Computed values

Within LAK on r2SCAN geometries, an O atom (bonded to 3 Ga; 3.00 Å from the defect) at an O vacancy holding one H (charge +1; as H on metal; the missing O was bonded to 2 In, 1 Ga and 1 Zn; nearest metals In at 2.1 Å, Zn at 2.2 Å, Ga at 2.2 Å, In at 2.8 Å and Ga at 3.3 Å) in amorphous phase of InGaZnO4 (3 K/ps quench) (remark: such values missed their lab check; a learned potential made the glass; includes a lasting rearrangement of the glass) is found to have a ¹⁷O QCC (C_Q) of 3.31 MHz. An O atom (bonded to 3 Ga and 1 Zn at 1.94 to 2.07 Å) in non-crystalline In–Ga–Zn oxide with [In]:[Ga]:[Zn] = 1:3:2 (quenched, defect-free, sample ID 3) was studied in HSE06 on r2SCAN geometries (remark: such values missed their lab check; a learned potential made the glass), where its ¹⁷O QCC (C_Q) equals -2.01 MHz. Within HSE06 on r2SCAN geometries, an O atom (bonded to 3 Ga; 3.48 Å from the defect) at interstitial H (charge +1; as a hydroxyl; nearest metals Ga at 2.5 Å, Ga at 2.6 Å, Ga at 2.9 Å, Ga at 3.0 Å and Ga at 3.3 Å) in amorphous Ga2O3 (remark: such values missed their lab check; a learned potential made the glass) is found to have a ¹⁷O QCC (C_Q) of 6.64 MHz. Within LAK on r2SCAN geometries, an O atom (bonded to 3 In at 2.06 to 2.11 Å) in amorphous In-Ga-Zn oxide (In:Ga:Zn = 4:1:1) (defect-free, quenched sample 3) (remark: such values missed their lab check; a learned potential made the glass) is found to have a ¹⁷O QCC (C_Q) of 4.02 MHz.